Simulation summary

| compound | system | method | remark | ⁹¹Zr Fermi contact term A_iso [MHz] |
|---|---|---|---|---|
| monoclinic ZrO2 | La_Zr-C_O associate, charge 0, spin 1/2, on the O site with 4 Zr at a mean 2.21 Å, about C1 symmetry, nucleus: Zr with 6 O at 2.03 to 2.22 Å and 1 C at 2.54 Å, 2.54 Å from the atom with the most spin | HSE06 | the isotropic part is numerically unsure by about 3 MHz; the isotropic part lacks core polarization | -49.6 |